Computed values

Compound; Case; Theory; Remark; Result
α-cristobalite SiO2(101) with 4.9 single silanols per nm²; "band of the O-H stretch of weakly hydrogen-bonded OH bonded to Si (the 3rd highest in wavenumber of 3 such; one mode per cell) at the reacting site after the step Hf-O-H* + TiCl4 → Hf-O-TiCl3* + HCl (earlier: HfCl4 binds at O-H and loses Cl as HCl, then H2O replaces the grafted group's Cl with OH, releasing HCl (three times)), 1.6 nm² cell"; rev-vdW-DF2; the product may have lower forms; d_avg of the bonds involved in the stretching mode 0.984 angstrom
hydroxylated (-111)-oriented monoclinic HfO2 surface with 2.3 × 10¹⁴ terminal and 2.3 × 10¹⁴ bridging OH per cm²; band of the O-Si stretch of SiH bonded to Hf and two O (one mode per cell) at the reacting site after the step O-H* + SiH3(NSi2H6) → O-SiH3* + disilazane, 1.3 nm² supercell; rev-vdW-DF2; the product may have lower forms; d_avg of the bonds involved in the stretching mode 1.735 angstrom
bare Ge(001) slab with the (2×1) reconstruction; "band of the antisymmetric Si-Cl stretch of Cl bonded to Si (mixed with the bend of GeH bonded to three Ge; 2 modes per cell) at the reacting site after the step SiH2Cl2(g) → SiHCl2* + H* (at the two atoms of one dimer (bare Ge and bare Ge)), 2.6 nm² supercell"; rev-vdW-DF2; the product may have lower forms; d_avg of the bonds involved in the stretching mode 2.076 angstrom
clean Ru(0001); band of the antisymmetric C-H stretch of CH3 bonded to O (2 modes per cell) at the reacting site before the step OMe* → H2C=O* + H* (earlier: OMe is adsorbed alone), 1.0 nm² supercell; PBEsol; -; d_avg of the bonds involved in the stretching mode 1.103 angstrom
β-Si3N4(0001) with 6.0 NH2/nm² and 6.0 NH/nm²; band of the antisymmetric Si-N stretch of NH bonded to two Si (2 modes per cell) at the reacting site before the step N-H* + MoF6 → N-MoF5* + HF, 1.5 nm² supercell; r2SCAN+rVV10; other bonds also changed, which the equation doesn't show; "d_avg of the bonds involved in the stretching mode 1.709 angstrom; longitudinal Cartesian force constant between the bonded atoms 20.4 eV/Å²"
H-saturated Si(100)-2×1 (two H per dimer, one on each Si); "band of the C-O stretch of O bonded to C and Ir (mixed with the C-C stretch of CH bonded to two C; the higher in wavenumber of 2 such; 2 modes per cell) at the reacting site after the step Si-H* + Ir(acac)3 → Si-Ir(acac)2* + Hacac, 1.2 nm² supercell"; PBEsol; the product may have lower forms; d_avg of the bonds involved in the stretching mode 1.287 angstrom
hydroxylated α-Al2O3(0001), with 15.3 bridging OH per nm²; band of the Si-O stretch of O bonded to two Al and Si (one mode per cell) at the reacting site after the step O-H* + SiMe2(NMe2)2 → O-SiMe2(NMe2)* + HNMe2, 1.4 nm² cell; PBEsol; the product may have lower forms; d_avg of the bonds involved in the stretching mode 1.652 angstrom
amorphous InGaZnO4 with 6.9 OH per nm²; "band of the O-C stretch of CH2 bonded to C and O (mixed with the C-C stretch of CH3 bonded to C; 2 modes per cell) at the reacting site after the step O-H* + Si(OEt)4 → O-Si(OEt)3* + EtOH, 1.2 nm² cell"; PBEsol; "one small patch, and a learned potential made the glass; the product may have lower forms"; d_avg of the bonds involved in the stretching mode 1.438 angstrom